DFT results

With r2SCAN+rVV10, we obtain for the band of the bend of CH bonded to two C and two Mo (mixed with the C-C stretch of CH bonded to two C and two Mo; C-C stretch of CH bonded to two C and Mo; the 2nd highest in wavenumber of 7 such; one mode per cell) at the reacting site before the step C5H5* → C5H4* + H* (earlier: Cp is adsorbed alone) on clean (110) surface of molybdenum (1.1 nm² cell) an assigned motion's contribution to the vibrational band of 52 %.

With r2SCAN+rVV10, we obtain for the band of the bend of OH bonded to Si (mixed with the Si-O stretch of OH bonded to Si; motion of the slab's own bonds; the 3rd highest in wavenumber of 3 such; 2 modes per cell) at the reacting site before the step Hf-O-H* + ZrCl4 → Hf-O-ZrCl3* + HCl (earlier: HfCl4 binds at O-H and loses Cl as HCl, then H2O replaces the grafted group's Cl with OH, releasing HCl (three times)) on (101) surface of α-cristobalite SiO2 with 4.9 Q³ silanols/nm² (1.6 nm² cell) an assigned motion's contribution to the vibrational band of 52 %.

With r2SCAN+rVV10, we obtain for the band of the antisymmetric Si-C stretch of C bonded to four Si (the higher in wavenumber of 2 such; one mode per cell) at the reacting site after the step Si2H6(g) → Si2H5* + H* (at the two atoms of one dimer (bare Si and bare C)) on clean Si(001)-(2×1) surface (2.4 nm² cell) (remark: the product may have lower forms; less sure, as it couples to atoms that were held) an assigned motion's contribution to the vibrational band of 47 %.